At the DFT-PBE level, rock-salt MgS (space group Fm-3m) shows a highest Γ phonon frequency (with NAC) of 389 cm^-1 and a wavenumber of the LO mode at the zone centre of 389 cm^-1. Measurements on MgS (Fm-3m) find a zone-centre LO phonon of 430 cm⁻¹ (NaCl type).